First-principles data

formula & symmetry & system & experimental value & functional & remark & result \\
\hline
S5 Se1 Sn3 & R3 & free-standing 2D crystal, 2 layers & - & PBEsol+D3(BJ) & doubtful & E$_{vac}$ − E$_{VBM}$ 6.58 eV \\
ScBiSb2Te6 & - & neutral Te vacancy (site 4 of 6) in a sheet, 20-atom cell & - & r²SCAN & doubtful & electron affinity χ 4.57 eV \\
ordered W$_{0.5}$Mo$_{0.5}$Al$_3$ & P-1 & - & - & PBEsol & - & net magnetization 0.11 μB/atom \\
ordered CaHf$_{0.5}$Zr$_{0.5}$S$_3$ & Pmc2$_1$ & - & - & LDA & doubtful: it includes the strain energy of another functional's geometry & alloy formation enthalpy from the Pnma parent compounds CaZrS$_3$ and CaHfS$_3$ 0.256 meV atom⁻¹ \\
Co1 Fe2 Ni1 & P4/mmm & Zn substitutional on Co (Zn$_{\mathrm{Co}}$), 25% Zn & - & PBE & - & length of lattice vector a 2.936 Å; lattice constant c 5.410 Å; average distance from the impurity site to the 14 nearest atoms 2.658 Å; ΔV$_{atom}$/V$_{atom}$ 1.275 % \\
CdZnTe2 & R3m & (11-20) surface, 6.6 Å film & - & PBEsol & - & surface energy 0.30 J/m² \\
ordered Sn$_{0.5}$Si$_{0.5}$O$_2$ & I-4 & Bi substitutional on Si (Bi$_{\mathrm{Si}}$), 1 in 5 & - & r²SCAN & - & total spin moment per cell 1 μ_B; maximum site-projected spin moment 0.174 μ_B \\
Bi1 O8 P2 Sb1 & Pm & - & - & SevenNet-l3i5 (machine-learned potential) & - & V/N 14.2 A^3/atom \\
Ge2 Ni1 Pd1 & Pmn2$_1$ & - & - & PET-OMat-S (machine-learned potential) & - & lowest optical phonon frequency at Γ (imaginary shown as negative) 82.87 1/cm \\
Al1 Ga1 O3 & P2$_1$ & N substitutional on O (N$_{\mathrm{O}}$) (next to 1 Al and 2 Ga), 8.33% N & - & PBEsol & - & length of lattice vector a 5.678 Å; unit-cell parameter b 5.059 Å; lattice constant c 5.664 Å; average distance from the impurity site to the 3 nearest atoms 1.885 Å; ΔV$_{atom}$/V$_{atom}$ 1.746 % \\
Pt2Mo-type VNi$_2$ & - & (010) surface, 3.6 Å film & - & PBE & - & net magnetization 0.62 μB/atom \\
PtTe2 & P-3m1 & - & - & PBE & - & near-Fermi-level density of states (DOS, window half-width ≈ 0.4 eV) 0.382 states/eV per atom \\
O2 S1 Zn3 & Imm2 & (100) surface, 5.2 Å film & - & PBE+D3(BJ) & - & calculated minimum direct band gap 1.974 eV \\
ordered Mg$_{0.5}$Zn$_{0.5}$Te & P-4m2 & Au substitutional on Zn (Au$_{\mathrm{Zn}}$), 1 in 8 & - & PBEsol & doubtful: the moment doesn't fit the electron count, so bands are partly filled on this k-mesh & calculated largest eigenvalue gap in the neighborhood of the Fermi level 1.213 eV; calculated ε(lowest unoccupied) − ε(highest occupied) 0.000 eV \\
B2 Mo1 & P6$_3$/mmc & neutral Mo vacancy (V$_{\mathrm{Mo}}$), 48-atom cell, B-rich & - & LDA & doubtful: it includes the strain energy of another functional's geometry & E$_{form}$ 2.34 eV \\
Co2 Fe1 Pt1 & Pmmm & (110) surface, 4.2 Å film & - & PBEsol & - & vacuum work function 5.21 eV \\
In1 Nb1 O4 & P2/c & - & - & HSE03 & - & calculated energy band gap 4.46 eV \\
ordered SnS$_{1.5}$Se$_{0.5}$ & Pmn2$_1$ & free-standing 2D crystal, 2 layers & - & HSE06@PBE & doubtful & E$_{vac}$ − E$_{VBM}$ 6.62 eV \\
Hf1 Pt1 Si1 & Pnma & (010) surface, 7.8 Å film & - & r²SCAN & - & vacuum work function 4.61 eV \\
RuZnB4 & Pmm2 & (110) surface, 9.8 Å film & - & PBE & - & near-Fermi-level density of states (DOS, window half-width ≈ 0.2 eV) 0.253 states/eV per atom \\
Al5 Ga1 N6 & P31m & O substitutional on N (O$_{\mathrm{N}}$) (site 2 of 3), 1 in 18 & - & PBEsol & - & substitutional energy -0.30 eV \\
ordered AlSeCl$_{0.5}$Br$_{0.5}$ & Pmm2 & neutral Al vacancy (V$_{\mathrm{Al}}$) (next to 2 Cl and 4 Se), under -1.2% of biaxial strain in the (001) plane (on the ordered crystal's own axes), 24-atom cell & - & HSEsol & - & calculated largest eigenvalue gap in the neighborhood of the Fermi level 1.732 eV; calculated ε(lowest unoccupied) − ε(highest occupied) 0.666 eV; total spin moment per cell 1 μ_B; maximum site-projected spin moment 0.282 μ_B \\
O4 Ti1 W1 & I-4m2 & (100) surface, 3.9 Å film & - & AM05 & doubtful: it includes the strain energy of another functional's geometry & surface energy 0.84 J/m² \\
ordered MnSi$_{0.5}$Ge$_{0.5}$ & P2$_1$ & - & - & PET-OMat-S (machine-learned potential) & - & lowest optical phonon frequency at Γ (imaginary shown as negative) 137.0 1/cm \\
Ge6 Si5 Sn1 & Pm & B substitutional on Si (B$_{\mathrm{Si}}$) (site 4 of 5), 1 in 10 & - & r²SCAN & - & substitutional energy 1.02 eV \\
Bi1 O2 Te1 Y1 & I4mm & - & - & LDA & - & length of lattice vector a 3.888 Å; lattice constant c 12.33 Å; calculated density 8.150 g/cm^3; ⟨d$_{NN}$⟩ 2.461 Å; minimum interatomic distance 2.231 Å \\
Co & Fm-3m & (001) surface, 10.4 Å film & - & PW91 & - & near-Fermi-level density of states (DOS, window half-width ≈ 0.2 eV) 1.103 states/eV per atom; spin polarisation near the Fermi level -74.05 %; maximum site-projected spin moment 1.837 μ_B \\
chalcopyrite AgInTe$_2$ & - & - & band gap = 1.0 eV (approximate) & PBE0 & - & calculated largest eigenvalue gap in the neighborhood of the Fermi level 1.677 eV; calculated ε(lowest unoccupied) − ε(highest occupied) 1.677 eV \\
Ni1 Pd1 Si4 & R-3m & neutral Pd vacancy (V$_{\mathrm{Pd}}$), 24-atom cell & - & PBEsol & - & near-Fermi-level density of states (DOS, window half-width ≈ 0.4 eV) 0.318 states/eV per atom \\
Mg2CdZn3O6 & P3m1 & neutral Zn-on-Cd antisite, 48-atom cell, from the pure elements & - & PBEsol & - & E$_{form}$ -0.53 eV \\
ordered Ta$_{0.5}$Nb$_{0.5}$N & P31m & - & - & PBE & - & ΔE$_f$ -1.18 eV atom⁻¹ \\
CoPd & P-6m2 & - & CoPd (phase not stated): ordered moment = 2 μB (for Co, neutron diffraction) & PBE & - & near-Fermi-level density of states (DOS, window half-width ≈ 0.2 eV) 1.000 states/eV per atom; average Fermi velocity 3.380 10⁵ m/s; spin polarisation near the Fermi level -74.33 %; maximum site-projected spin moment 1.927 μ_B \\